Simulation summary

1. altaite (lead telluride): r²SCAN+rVV10 density 8.10 g/cc, energy above the lowest-energy combination of other phases -283 meV per atom, crystal binding energy relative to isolated atoms 3.27 eV atom⁻¹; vs experiment: density = 8.16 g/cm³ (given as specific gravity), cohesive energy = 465 kJ/mol (heats of formation)
2. monoclinic BaGeAs₂O₈ (space group #12): r²SCAN r2SCAN electronic dielectric constant 3.11
3. Sr2IrTaO6 (space group C2/m), (40-1) surface: r²SCAN specific surface energy 1.58 J m-2
4. tetragonal TiSr₂Si₂O₈ (space group #100): HSE formation energy -3.12 eV atom⁻¹
5. orthorhombic NbCoBe intermetallic (space group #74): GGA-PBEsol magnetic moment per atom 0.00 μ_B/atom
6. tetragonal GaNaGeS₄ (space group #82): the study of doping limits (r²SCAN+rVV10, against HSE06's band edges) EF − EV at the p-type doping limit 1.32 eV
7. YCuOSe (space group P4/nmm): r²SCAN modulus of rigidity 39 GPa, Young's modulus E 103 GPa
8. tetragonal La₄GeSe₃ (space group #139), (100) face: GGA-PBEsol specific surface energy 0.63 J m-2